Calculated properties

Q: What does PBEsol give for Zn-site Hg (Hg_Zn) (site 2 of 2) in ordered Cd₀.₄Zn₀.₆S (C2) (sublattice concentration 1/9)?
A: The substitution energy is 1.31 eV.

Q: What does mBEEF give for Mg-site Al (Al_Mg) (4-fold site) in Mg1 O4 V2 (R3m) (sublattice concentration 1/4) (remark: doubtful: it includes the strain energy of another functional's geometry)?
A: The substitution energy is 0.75 eV.

Task: estimate the LDA result for Bi substituting for In (4-fold site) in tetragonal InTe (I4/mcm) (1 in 16) (remark: doubtful: it includes the strain energy of another functional's geometry).
Answer: substitution energy 1.10 eV

Q: What does PBEsol give for Mn substituting for Nb in NbCoAl (I4mm) (1 in 9)?
A: The substitution energy is 0.45 eV.

Q: What does HSE06 give for Bi-site Ge (Ge_Bi) in Ba2 Bi1 N1 Sr1 (P2/m) (sublattice concentration 1/6) (remark: doubtful: it includes the strain energy of another functional's geometry)?
A: The substitution energy is 2.31 eV.

Task: estimate the r2SCAN result for Al-site Ga (Ga_Al) (site 1 of 2) in Al2 Fe1 Mg1 Rh4 (P4/mmm) (sublattice concentration 1/8).
Answer: substitution energy 0.72 eV

Q: What does r2SCAN give for Bi-site Se (Se_Bi) in Ag1 Bi1 Mg1 (P4/nmm) (sublattice concentration 1/8)?
A: The substitution energy is -0.71 eV.

Task: estimate the r²SCAN+rVV10 result for P-site As (As_P) in Co1 P1 Ta4 (P4/mcc) (sublattice concentration 1/4).
Answer: substitution energy 1.06 eV

Task: estimate the optB88-vdW result for Mo-site Re (Re_Mo) in Co4 Ir2 Mo1 Ta1 (Amm2) (sublattice concentration 1/4) (remark: doubtful: it includes the strain energy of another functional's geometry).
Answer: substitution energy 0.32 eV

Task: estimate the PET-OMAD-S (machine-learned potential) result for Se-site Cl (Cl_Se) (site 3 of 3) in Ga1 In6 Se3 Te4 (Cm) (sublattice concentration 1/9) (remark: doubtful).
Answer: substitution energy -0.34 eV

Task: estimate the PBEsol+D3(BJ) result for N-site As (As_N) in Bi1 N1 Sr3 (Pm3̄m) (sublattice concentration 1/7) (remark: doubtful: it includes the strain energy of another functional's geometry).
Answer: substitution energy 1.18 eV

Q: What does HSE06+D3(BJ) give for Te-site Se (Se_Te) (site 3 of 3) in Mo2 S5 Te3 V2 (Cm) (sublattice concentration 1/6)?
A: The substitution energy is -0.80 eV.

Task: estimate the PBEsol result for Co substituting for Fe in Ba3RuFe2O9 (P-3m1) (1 in 4).
Answer: substitution energy 1.20 eV

Task: estimate the r²SCAN+D3(BJ) result for Bi substituting for Te (next to 1 Mo and 2 Nb) in NbMo3Se6Te2 (P1) (1 in 4).
Answer: substitution energy 0.91 eV

Task: estimate the SevenNet-0 (machine-learned potential) result for Cu-site Co (Co_Cu) in copper(I) tetracyanoborate (P4̄3m) (sublattice concentration 1/4).
Answer: substitution energy -0.06 eV

Task: estimate the HSE06 result for Sb substituting for Ge in Ca2GaGeAs (P21/m) (1 in 6).
Answer: substitution energy -0.47 eV

Task: estimate the MS-PBEl result for Ge-site C (C_Ge) in ordered Ge₀.₁₂₅Si₀.₈₇₅ (P2/c) (sublattice concentration 1/4) (remark: doubtful: it includes the strain energy of another functional's geometry).
Answer: substitution energy 1.20 eV

Q: What does r²SCAN+D3(BJ) give for In-site Cd (Cd_In) (11-fold site) in Cu2 In3 (P3̄m1) (sublattice concentration 1/18)?
A: The substitution energy is -0.19 eV.

Task: estimate the WC result for C-site B (B_C) in C1 Ge1 Si1 Sn1 (I2₁2₁2₁) (sublattice concentration 1/8) (remark: doubtful: it includes the strain energy of another functional's geometry).
Answer: substitution energy -0.34 eV

Task: estimate the LDA result for Bi substituting for Te (10-fold site) in La2STe2 (Cmc21) (1 in 12) (remark: doubtful: it includes the strain energy of another functional's geometry).
Answer: substitution energy 2.17 eV

Q: What does WC give for Se-site C (C_Se) in chalcopyrite silver aluminum selenide (I4̄2d) (sublattice concentration 1/16) (remark: doubtful: it includes the strain energy of another functional's geometry)?
A: The substitution energy is 4.14 eV.

Q: What does PBEsol give for I-site Te (Te_I) in I1 O6 Rb1 Sr2 (R3̄) (sublattice concentration 1/4)?
A: The substitution energy is -0.85 eV.

Task: estimate the rSCAN result for Ti-site In (In_Ti) in L12 TiIr₃ (sublattice concentration 1/8) (remark: doubtful: it includes the strain energy of another functional's geometry).
Answer: substitution energy 3.28 eV

Task: estimate the r2SCAN result for Mo-site Cu (Cu_Mo) (12-fold site) in B2 Mo3 (P4/mbm) (sublattice concentration 1/18) (remark: doubtful).
Answer: substitution energy 0.24 eV

Task: estimate the vdW-DF2 result for Al-site Zn (Zn_Al) in Al1 Co1 Fe2 (Pmmm) (sublattice concentration 1/8) (remark: doubtful: it includes the strain energy of another functional's geometry).
Answer: substitution energy 1.11 eV

Q: What does PBEsol give for Sr-site K (K_Sr) in Ba3 In4 Sr2 (P3̄m1) (sublattice concentration 1/8)?
A: The substitution energy is 0.97 eV.

Q: What does HSE06 give for Li-site Ni (Ni_Li) (site 1 of 2) in Ge1 Li2 Se4 Zn1 (Pc) (sublattice concentration 1/8)?
A: The substitution energy is 1.64 eV.

Q: What does r²SCAN+D4 give for As-site Se (Se_As) in As1 I1 Te1 (C2/m) (sublattice concentration 1/12) (remark: doubtful: it includes the strain energy of another functional's geometry)?
A: The substitution energy is 0.94 eV.

Q: What does HSE06 give for Mg-site Ag (Ag_Mg) in α-PbO2-type magnesium fluoride (sublattice concentration 1/8)?
A: The substitution energy is 8.20 eV.

Q: What does r²SCAN+D3(BJ)-ATM+SOC give for Ga-site Zn (Zn_Ga) in Ga1 Ge1 La1 Rh2 (I4mm) (sublattice concentration 1/5)?
A: The substitution energy is 0.79 eV.

Q: What does HSE06 give for Co-site Ni (Ni_Co) in Co1 La1 (R3̄m) (sublattice concentration 1/14)?
A: The substitution energy is -1.11 eV.

Q: What does r2SCAN give for Ti-site Pb (Pb_Ti) in Ba2 Nb1 O6 Ti1 (Fm3̄m) (sublattice concentration 1/4) (remark: doubtful)?
A: The substitution energy is 6.84 eV.